DFT results

At the DFT-r2SCAN level, the bcc-W(110)/fcc-Cu(111) interface at an interfacial C coverage of 7 atoms nm⁻² (from bottom to top, interface supercell of 14:18 surface cells, strain no more than 1.3%, close-packed rows 6° off those of the crystal before) (remark: this method missed its lab check; an idealized interface; a lower structure may exist) shows a work of separation at the weakest cut of 2.69 J/m2.
At the DFT-PBEsol level, the Σ29 (520)[001] symmetric tilt grain boundary in CsCl-type NiAl (remark: not checked against measurements) shows a work of separation of 3.45 J/m2.
According to RPBE, the (31-42) twin boundary in ruthenium with the hexagonal close-packed structure (remark: not checked against measurements) has a work of separation of 4.07 J/m2.
According to RPBE, the Σ3(11-1)/(-1-15)[1-10] asymmetric tilt boundary of body-centered cubic niobium (remark: not checked against measurements; the work of separation may be too high) has a work of separation of 3.98 J/m2.
According to RPBE, the Σ3(110)/(114)[1-10] asymmetric tilt boundary of body-centered cubic tungsten (remark: not checked against measurements) has a work of separation of 4.76 J/m2.
At the DFT-r2SCAN level, the Σ21 (111) twist grain boundary in fcc Al (remark: not checked against measurements) shows a work of separation of 1.52 J/m2.
According to RPBE, the Σ3 (111)[1-10] symmetric tilt grain boundary in CsCl-type RhAl (remark: not checked against measurements) has a work of separation of 2.63 J/m2.
At the RPBE level, the Σ13 (510)[001] symmetric tilt grain boundary in fluorite CoSi2 (remark: not checked against measurements; may include another fault beside the boundary; a lower structure may exist; may depend on the cell's size) shows a work of separation of 2.76 J/m2.
According to DFT-r2SCAN, the Σ9 [1-10] (552)/(-1-12) ATGB in fcc Rh (remark: not checked against measurements) has a work of separation of 3.88 J/m2.
According to DFT-HSE06, the (112) twin boundary in monoclinic HfO2 (remark: not checked against measurements; a lower structure may exist) has a work of separation of 2.01 J/m2.
At the DFT-r2SCAN level, the Σ5 (210)[001] symmetric tilt grain boundary in rock-salt MgO (remark: not checked against measurements) shows a work of separation of 2.12 J/m2.
At the DFT-r2SCAN level, an interlayer of oxygen (3.5 atoms/nm²) sandwiched between two (111) surfaces of L1_2-ordered Al3Sc (lower layer first, close-packed directions parallel, aligned electrodes) (remark: this method missed its lab check; an idealized interface) shows a work of separation at the weakest cut of 2.00 J/m2.
At the DFT-r2SCAN level, the Σ73 (661)[1-10] symmetric tilt grain boundary in fcc Cu (remark: not checked against measurements) shows a work of separation of 3.02 J/m2.
At the DFT-PBEsol level, the Σ67 (337)[1-10] symmetric tilt grain boundary in rock-salt TaC (remark: not checked against measurements) shows a work of separation of 4.58 J/m2.
According to RPBE, hcp-Hf symmetric tilt GB, GB plane (11-25), tilt axis [1-100] (remark: not checked against measurements; a lower structure may exist; may depend on the cell's size) has a work of separation of 2.92 J/m2.
At the RPBE level, the Σ5 (11 7 0)/(13 1 0)[001] asymmetric tilt grain boundary in bcc Mo (remark: not checked against measurements) shows a work of separation of 4.05 J/m2.
According to RPBE, the (21-32) twin interface in WC with the WC-type structure (remark: not checked against measurements) has a work of separation of 4.30 J/m2.
According to DFT-r2SCAN, the Σ3(110)/(114)[1-10] asymmetric tilt boundary of body-centered cubic iron (remark: not checked against measurements; r2SCAN probably overstates its magnetism; a lower structure may exist) has a work of separation of 3.97 J/m2.
According to DFT-r2SCAN, the hcp Ru(0001) / 14.3 O atoms per nm² / CsCl-type RuAl(110) junction (bottom layer first, 15 lower to 8 upper surface cells, strain at most 2%, close-packed rows parallel) (remark: this method missed its lab check; an idealized interface; it has moments that may be an artifact; a lower structure may exist) has a work of separation at the weakest cut of 2.99 J/m2.
According to DFT-r2SCAN, the Σ11 (113)[1-10] symmetric tilt grain boundary in diamond-cubic Si (remark: not checked against measurements) has a work of separation of 2.76 J/m2.
At the RPBE level, the Σ3 (112)[1-10] symmetric tilt grain boundary in bcc Ta (remark: not checked against measurements) shows a work of separation of 4.84 J/m2.
At the DFT-PBEsol level, the Σ75 (7-51)[11-2] symmetric tilt grain boundary in fcc Ag (remark: not checked against measurements; a lower structure may exist) shows a work of separation of 1.95 J/m2.
According to RPBE, the Σ19 (32-50) twin boundary in WC-type MoP (remark: not checked against measurements) has a work of separation of 3.12 J/m2.
At the RPBE level, the Σ17(223)[1-10] STGB in rocksalt HfN (remark: not checked against measurements; a lower structure may exist; the cut leaves faces that lie above the crystal's plain ones; may depend on the cell's size) shows a work of separation of 2.91 J/m2.
According to DFT-PBEsol, the (211) twin boundary in β-Sn (remark: not checked against measurements; a lower structure may exist; the work of separation may be too high; the cut leaves faces that lie above the crystal's plain ones; may depend on the cell's size) has a work of separation of 1.16 J/m2.
According to RPBE, the Σ9 (114)[1-10] symmetric tilt grain boundary in fluorite NiSi2 (remark: not checked against measurements; a lower structure may exist; may depend on the cell's size) has a work of separation of 1.82 J/m2.
At the DFT-PBEsol level, the Σ9 (221)[1-10] symmetric tilt grain boundary in diamond-cubic Ge (remark: not checked against measurements; may not be converged) shows a work of separation of 2.18 J/m2.
At the DFT-PBEsol level, the (321) twin boundary in θ-CuAl2 (remark: not checked against measurements) shows a work of separation of 2.44 J/m2.
At the DFT-r2SCAN level, the Σ11 (332)[1-10] symmetric tilt grain boundary in rock-salt TiN (remark: not checked against measurements) shows a work of separation of 3.48 J/m2.
At the DFT-HSE06 level, the Σ9 (771)/(-5-57)[1-10] asymmetric tilt grain boundary in diamond-cubic C (remark: not checked against measurements; a lower structure may exist) shows a work of separation of 7.60 J/m2.
At the DFT-r2SCAN level, the Σ31 (7-32)[11-2] symmetric tilt grain boundary in CsCl-type RuAl (remark: not checked against measurements) shows a work of separation of 3.67 J/m2.
According to DFT-r2SCAN, the interface between two C11b MoSi2(110) slabs with an interlayer of 11.3 N atoms per nm² (bottom-to-top order, close-packed directions parallel) (remark: this method missed its lab check; an idealized interface; the parted faces rebuild; a lower structure may exist) has a work of separation at the weakest cut of 1.98 J/m2.